Simulation summary

| crystal | symmetry | case | theory | remark | result |
|---|---|---|---|---|---|
| a single Fe adatom on 4H-SiC(0001), with one H on each top Si atom | - | - | rev-vdW-DF2 | the same calculation in r2SCAN+rVV10 missed its lab check on metal adatoms | E_ads (vs. isolated atom, negative = bound) -2.072 eV |
| amorphous Si3N4 with surface NH2 (4.3 nm⁻²) and NH (4.3 nm⁻²) | - | band of the Si-N stretch of NH2 bonded to Si (mixed with the motion of the slab's own bonds; the higher in wavenumber of 2 such; 4 modes per cell) at the reacting site before the step N-H* + SiMe3(NMe2) → N-SiMe3* + HNMe2, 1.2 nm² supercell | rev-vdW-DF2 | such values missed their lab check in r2SCAN+rVV10; one small patch, and a learned potential made the glass | intensity-weighted mean harmonic frequency 845 cm-1 |
| monoclinic ZrO2 | P21/c | Ti_Zr–La_Zr pair, charge -2, spin 1/2, about C1 symmetry, nucleus: Zr with 7 O at 2.05 to 2.32 Å, 3.55 Å from the atom with the most spin | DFT-HSE06 | not checked against measurements | CQ(⁹¹Zr) -31.0 MHz; EFG asymmetry parameter η 0.51 |
| otherwise H-covered Si(110) | - | reaction GeCl4(g) → GeCl3* + Cl* (dissociative adsorption) at two top atoms that face each other across a trough (bare Si and bare Si), 1.25 nm² cell | transition-state theory on RPBE//r2SCAN+rVV10 | r2SCAN+rVV10 missed its lab check on barriers | log10 of the reaction rate per free site in s⁻¹ from the gas at 1 Torr and 400 °C -0.2; log10 of the reaction rate per free site in s⁻¹ from the gas at 1 Torr and 600 °C 0.4; log10 of the reaction rate per free site in s⁻¹ from the gas at 1 Torr and 800 °C 0.9; log10 of the reaction rate per free site in s⁻¹ from the gas at 1 Torr and 1000 °C 1.2 |